DFT results

[PBE0-D3(BJ)//ωB97X-D3(BJ)] intermediate in the gas-phase ligand metathesis MoO2Br2 + TiCl4 → MoO2BrCl + TiBrCl3, spin multiplicity 1, containing both the breaking and the forming bonds (remark: not checked against measurements): enthalpy at 298 K with respect to the infinitely separated reactants = 24.7 kJ mol⁻¹
[r²SCAN-D4//ωB97X-D3(BJ)] reactant complex of the gas-phase oxidative addition Ru(cod)(CO)2 + CH3CH2I → Ru(C2H5)(cod)I(CO)2, singlet; cod: 1,5-cyclooctadiene (remark: not checked against measurements): enthalpy at 298 K with respect to the infinitely separated reactants = -60.2 kJ mol⁻¹
[PBE0-D3(BJ)//ωB97X-D3(BJ)] post-reaction complex of the ligand exchange MoH(O)2Br + SiH4 → MoH2(O)2 + SiH3Br in the gas phase, multiplicity = 1 (remark: not checked against measurements): enthalpy at 298 K with respect to the infinitely separated reactants = 26.4 kJ mol⁻¹
[PBE0-D3(BJ)//ωB97X-D3(BJ)] reactant complex of the gas-phase ligand exchange Cu(hfac)(cod) + BH3 → CuH(cod) + BH2OC(CF3)(CHC(CF3)(O)), singlet; cod: 1,5-cyclooctadiene, hfac: hexafluoroacetylacetonate (remark: not checked against measurements): enthalpy at 298 K with respect to the infinitely separated reactants = -62.3 kJ mol⁻¹
[r²SCAN-D4//ωB97X-D3(BJ)] post-reaction complex of the ligand exchange SnCl2 + AlI3 → SnClI + AlClI2 in the gas phase, multiplicity = 1 (remark: not checked against measurements): enthalpy at 298 K with respect to the infinitely separated reactants = -148.1 kJ mol⁻¹
[PW6B95-D3(BJ)//ωB97X-D3(BJ)] reactant adduct in the vapor-phase protolysis step ScBrF2 + HF → ScF3 + HBr, multiplicity = 1 (remark: not checked against measurements): enthalpy at 298 K with respect to the infinitely separated reactants = -76.1 kJ mol⁻¹
[ωB97M-V//ωB97X-D3(BJ)] the reactant complex of the gas-phase protolysis Al(CH3CH(CH3)O)(CH3)2 + CH3OH → Al(CH3O)(CH3)2 + CH3CH(CH3)OH, singlet (remark: not checked against measurements): enthalpy at 298 K with respect to the infinitely separated reactants = -83.6 kJ mol⁻¹
[ωB97M-V//ωB97X-D3(BJ)] reactant complex of the gas-phase oxidative addition Pt(CH3)2(cod) + HF → PtH(CH3)2(cod)F, singlet; cod: 1,5-cyclooctadiene (remark: not checked against measurements): enthalpy at 298 K with respect to the infinitely separated reactants = -30.8 kJ mol⁻¹